First-principles data

| Formula | Case | Method | Remark | Hf 4f7/2 BE (vs. E_vac of the adsorbate-free surface, one-point calibration to experiment) [eV] |
|---|---|---|---|---|
| bare monoclinic HfO2(001) | surface Hf atom (bonded to 7 O; 1.2 Å below the adsorbate-free surface's top heavy atom) beside reacted F2 (split into 2 × F (on Hf)), coverage 0.95 per nm² | r2SCAN ΔSCF on r2SCAN+rVV10 geometries | its lab check passed, but had no case like this; the surface is metastable, as it has a lower form; its calibration, in a metal, may not carry over; other products may be lower; less sure for a transition metal in a compound | 21.99 |
| clean monoclinic ZrO2(-111) surface | Hf atom (bonded to 4 I, and to 2 O of the surface) of intact adsorbed HfI4, areal coverage of 0.75 per square nanometer | PBEsol ΔSCF on r2SCAN+rVV10 geometries | its lab check passed, but had no case like this; its calibration, in a metal, may not carry over; less sure for a transition metal in a compound | 21.32 |